Computed values

Calculations on Gd2HfCu9 (space group R-3m) with PBE+U yield a cell volume per atom of 16.4 Å^3/atom.
Calculations on Si4CSn3 (space group Pm) with PBEsol yield a cell volume per atom of 21.6 Å^3/atom.